Computed values

amorphous In-Ga-Zn-O (In:Ga:Zn = 3:1:2), In atom (bonded to 5 O and 1 H; to 6 O without the defect; 2.34 Å from the defect) at an O vacancy holding one H (charge +1; as H on metal; the missing O was bonded to 4 In; nearest metals In at 2.0 Å, In at 2.3 Å, In at 2.4 Å, In at 2.4 Å and In at 3.4 Å) by LAK on r2SCAN geometries (remark: such values missed their lab check, which had only other elements; a learned potential made the glass; the structure isn't a minimum in HSE06; includes a lasting rearrangement of the glass) => ¹¹⁵In quadrupole coupling C_Q (eQV_zz/h) 149 MHz